With ωB97X-D3(BJ), we obtain for gaseous CoCp(vtms) (name: (cyclopentadienyl)(vinyltrimethylsilane)cobalt) a net atomic charge of cobalt in the Hirshfeld scheme of 0.21 e, a Hirshfeld charge of the cyclopentadienyl ligand of -0.15 e, a Hirshfeld charge on the vinyltrimethylsilane ligand of -0.06 e, a Hirshfeld spin density on Co of 1.97, a Hirshfeld spin density on the cyclopentadienyl ligand of 0.13 and a Hirshfeld spin population on the vinyltrimethylsilane ligand of -0.10.